Simulation summary

[PBEsol on HSE06 geometries] zinc blende GaAs, antisite Ga on the As sublattice complexed with a B substitutional on Ga, q = +1, S = 1/2, approximate Cs symmetry (remark: probably depends on the cell's size): sum of As atomic spin populations = 0.47 electrons, sum of B atomic spin populations = 0.00 electrons, sum of Ga atomic spin populations = 0.53 electrons